Calculated properties

When the 4-formula-unit SrTiO3 perovskite supercell with 1 La substituted for Sr and 1 Al for Ti (lowest arrangement found, (001) film clamped to the lattice of SrMoO3, space group P1, pseudocubic axes a ≤ b, single domain at 0 K and fixed strain) is calculated with r2SCAN+rVV10 with PBEsol's Born charges and ε∞ (remark: this method missed its lab check; for one orientation of the dopants; the cell is polar, so this may be a frozen ferroelectric's response; omits the quantum motion that keeps real SrTiO3 non-polar), the large-signal εr (E ⊥ film plane, ±1 MV/cm) is 47.8, the polarisation response to a 1 MV/cm field normal to the film, in the less polarisable sense is 4.13 μC cm⁻² and the energy-storage density W at 1 MV/cm normal to the film in the stiffer sense is 2.06 J/cm³.